At the scalar-relativistic r²SCAN level, the Co + Ba system (two neutral atoms in free space) (collision: head-on, energy: CM frame, electronic state: lowest found) (remark: not checked against measurements; r2SCAN's free Co atom has a configuration that isn't the lowest in CCSD(T)) shows a distance of closest approach (at 1 eV) of 1.732 Å, a distance of closest approach (at 3 eV) of 1.650 Å, a distance of closest approach (at 10 eV) of 1.497 Å, a distance of closest approach (at 30 eV) of 1.306 Å and a distance of closest approach (at 100 eV) of 1.070 Å.
At the scalar-relativistic MP2 level, the Si + As system (two neutral atoms in free space) (collision: head-on, energy: CM frame, electronic state: lowest found) (remark: not checked against measurements) shows a distance of closest approach (at 1 eV) of 1.638 Å, a distance of closest approach (at 3 eV) of 1.572 Å, a distance of closest approach (at 10 eV) of 1.426 Å, a distance of closest approach (at 30 eV) of 1.214 Å, a distance of closest approach (at 100 eV) of 0.930 Å and a distance of closest approach (at 300 eV) of 0.702 Å.
At the scalar-relativistic Hartree-Fock level, the Na + Co system (two neutral atoms in free space) (collision: head-on, energy: CM frame, electronic state: lowest found) (remark: not checked against measurements) shows a distance of closest approach (at 3000 eV) of 0.2739 Å.
According to scalar-relativistic MP2, the Ba + La system (two neutral atoms in free space) (collision: head-on, energy: CM frame, electronic state: lowest found) (remark: not checked against measurements) has a distance of closest approach (at 1 eV) of 2.485 Å, a distance of closest approach (at 3 eV) of 2.283 Å, a distance of closest approach (at 10 eV) of 2.006 Å, a distance of closest approach (at 30 eV) of 1.715 Å, a distance of closest approach (at 100 eV) of 1.370 Å and a distance of closest approach (at 300 eV) of 1.041 Å.
At the scalar-relativistic r²SCAN level, an isolated pair of neutral Cl and Xe atoms (lowest electronic state found, head-on collision, by centre-of-mass energy) (remark: not checked against measurements) shows a distance of closest approach (at 1000 eV) of 0.594 Å and a distance of closest approach (at 3000 eV) of 0.3995 Å.
At the scalar-relativistic LDA level, the Ni + Hf system (two neutral atoms in free space) (collision: head-on, energy: CM frame, electronic state: lowest found) (remark: not checked against measurements; lacks spin-orbit coupling, which matters here) shows a distance of closest approach (at 1 eV) of 1.581 Å, a distance of closest approach (at 3 eV) of 1.531 Å, a distance of closest approach (at 10 eV) of 1.417 Å, a distance of closest approach (at 30 eV) of 1.256 Å and a distance of closest approach (at 100 eV) of 1.043 Å.
At the scalar-relativistic MP2 level, the I + Pt system (two neutral atoms in free space) (collision: head-on, energy: CM frame, electronic state: lowest found) (remark: not checked against measurements; less sure, as one determinant describes the pair poorly) shows a distance of closest approach (at 3000 eV) of 0.567 Å.
At the scalar-relativistic r²SCAN level, an isolated pair of neutral Lu and Ir atoms (lowest electronic state found, head-on collision, by centre-of-mass energy) (remark: not checked against measurements; lacks spin-orbit coupling, which matters here) shows a distance of closest approach (at 1 eV) of 1.713 Å, a distance of closest approach (at 3 eV) of 1.669 Å, a distance of closest approach (at 10 eV) of 1.564 Å, a distance of closest approach (at 30 eV) of 1.407 Å and a distance of closest approach (at 100 eV) of 1.189 Å.
At the scalar-relativistic CCSD(T) level, the F + V system (two neutral atoms in free space) (collision: head-on, energy: CM frame, electronic state: lowest found) (remark: not checked against measurements) shows a distance of closest approach (at 1 eV) of 1.299 Å, a distance of closest approach (at 3 eV) of 1.254 Å, a distance of closest approach (at 10 eV) of 1.147 Å, a distance of closest approach (at 30 eV) of 0.981 Å, a distance of closest approach (at 100 eV) of 0.754 Å and a distance of closest approach (at 300 eV) of 0.568 Å.
According to scalar-relativistic MP2, the I + Os system (two neutral atoms in free space) (collision: head-on, energy: CM frame, electronic state: lowest found) (remark: not checked against measurements) has a distance of closest approach (at 300 eV) of 1.018 Å, a distance of closest approach (at 1000 eV) of 0.761 Å and a distance of closest approach (at 3000 eV) of 0.561 Å.
According to scalar-relativistic ωB97M-V, the Mg + W system (two neutral atoms in free space) (collision: head-on, energy: CM frame, electronic state: lowest found) (remark: not checked against measurements) has a distance of closest approach (at 300 eV) of 0.764 Å, a distance of closest approach (at 1000 eV) of 0.541 Å and a distance of closest approach (at 3000 eV) of 0.3733 Å.
According to scalar-relativistic PBE0, the Li + Cu system (two neutral atoms in free space) (collision: head-on, energy: CM frame, electronic state: lowest found) (remark: not checked against measurements) has a distance of closest approach (at 1 eV) of 1.466 Å, a distance of closest approach (at 3 eV) of 1.315 Å, a distance of closest approach (at 10 eV) of 1.071 Å, a distance of closest approach (at 30 eV) of 0.845 Å, a distance of closest approach (at 100 eV) of 0.617 Å and a distance of closest approach (at 300 eV) of 0.4232 Å.
According to scalar-relativistic CCSD(T), the K + Ni system (two neutral atoms in free space) (collision: head-on, energy: CM frame, electronic state: lowest found) (remark: not checked against measurements) has a distance of closest approach (at 10 eV) of 1.382 Å, a distance of closest approach (at 30 eV) of 1.163 Å, a distance of closest approach (at 100 eV) of 0.905 Å, a distance of closest approach (at 300 eV) of 0.696 Å, a distance of closest approach (at 1000 eV) of 0.502 Å and a distance of closest approach (at 3000 eV) of 0.3348 Å.
According to scalar-relativistic LDA, the Cr + Rh system (two neutral atoms in free space) (collision: head-on, energy: CM frame, electronic state: lowest found) (remark: not checked against measurements) has a distance of closest approach (at 1000 eV) of 0.596 Å and a distance of closest approach (at 3000 eV) of 0.4151 Å.
According to scalar-relativistic PBE0, the Se + Bi system (two neutral atoms in free space) (collision: head-on, energy: CM frame, electronic state: lowest found) (remark: not checked against measurements; lacks spin-orbit coupling, which matters here) has a distance of closest approach (at 1 eV) of 1.944 Å, a distance of closest approach (at 3 eV) of 1.871 Å, a distance of closest approach (at 10 eV) of 1.711 Å, a distance of closest approach (at 30 eV) of 1.493 Å and a distance of closest approach (at 100 eV) of 1.209 Å.
At the scalar-relativistic Hartree-Fock level, the Sb + Te system (two neutral atoms in free space) (collision: head-on, energy: CM frame, electronic state: lowest found) (remark: not checked against measurements) shows a distance of closest approach (at 1000 eV) of 0.744 Å and a distance of closest approach (at 3000 eV) of 0.534 Å.
At the scalar-relativistic CCSD(T) level, the Ba + Ir system (two neutral atoms in free space) (collision: head-on, energy: CM frame, electronic state: lowest found) (remark: not checked against measurements) shows a distance of closest approach (at 300 eV) of 1.024 Å.
At the scalar-relativistic ωB97M-V level, an isolated pair of neutral He and Re atoms (lowest electronic state found, head-on collision, by centre-of-mass energy) (remark: not checked against measurements; lacks spin-orbit coupling, which matters here) shows a distance of closest approach (at 1 eV) of 1.982 Å, a distance of closest approach (at 3 eV) of 1.542 Å, a distance of closest approach (at 10 eV) of 1.165 Å, a distance of closest approach (at 30 eV) of 0.917 Å and a distance of closest approach (at 100 eV) of 0.667 Å.
According to scalar-relativistic MP2, the Co + Xe system (two neutral atoms in free space) (collision: head-on, energy: CM frame, electronic state: lowest found) (remark: not checked against measurements; less sure, as one determinant describes the pair poorly; far from CCSD(T), as second order isn't enough) has a distance of closest approach (at 3 eV) of 1.813 Å.
According to scalar-relativistic LDA, the B + I system (two neutral atoms in free space) (collision: head-on, energy: CM frame, electronic state: lowest found) (remark: not checked against measurements) has a distance of closest approach (at 1000 eV) of 0.4096 Å and a distance of closest approach (at 3000 eV) of 0.2574 Å.
According to scalar-relativistic CCSD(T), an isolated pair of neutral Cu and Ga atoms (lowest electronic state found, head-on collision, by centre-of-mass energy) (remark: not checked against measurements) has a distance of closest approach (at 1 eV) of 1.724 Å, a distance of closest approach (at 3 eV) of 1.628 Å, a distance of closest approach (at 10 eV) of 1.447 Å and a distance of closest approach (at 30 eV) of 1.235 Å.
At the scalar-relativistic r²SCAN level, the Li + Mo system (two neutral atoms in free space) (collision: head-on, energy: CM frame, electronic state: lowest found) (remark: not checked against measurements) shows a distance of closest approach (at 1000 eV) of 0.3165 Å and a distance of closest approach (at 3000 eV) of 0.1823 Å.
According to scalar-relativistic CCSD(T), the He + Pt system (two neutral atoms in free space) (collision: head-on, energy: CM frame, electronic state: lowest found) (remark: not checked against measurements) has a distance of closest approach (at 300 eV) of 0.4748 Å, a distance of closest approach (at 1000 eV) of 0.3026 Å and a distance of closest approach (at 3000 eV) of 0.1853 Å.
At the scalar-relativistic LDA level, the Mn + Bi system (two neutral atoms in free space) (collision: head-on, energy: CM frame, electronic state: lowest found) (remark: not checked against measurements; lacks spin-orbit coupling, which matters here) shows a distance of closest approach (at 1 eV) of 1.928 Å, a distance of closest approach (at 3 eV) of 1.835 Å, a distance of closest approach (at 10 eV) of 1.659 Å, a distance of closest approach (at 30 eV) of 1.436 Å and a distance of closest approach (at 100 eV) of 1.156 Å.